Computed values

* tetragonal Ge [P4₂/mnm], (101) surface, 9.7 Å slab, dangling bonds saturated with H: r²SCAN+D3(BJ) E_vac − E_VBM 5.2 eV
* tetragonal ordered Sc₀.₂₅In₀.₅Al₀.₂₅N [I-4], (100) surface, 12.0 Å thick: MS0 E_vac − E_VBM 5.2 eV
* calcium aluminum telluride CaAl₂Te₄, (100)-cut slab, thickness: approx. 12 Å, indexing: ordered cell, substitution: S for outermost Te: HSE12 E_vac − E_VBM 6.2 eV
* rhombohedral CaGeO₃ [R-3], (11-20) surface, 7.7 Å thick: DFT (LDA) E_vac − E_VBM 6.0 eV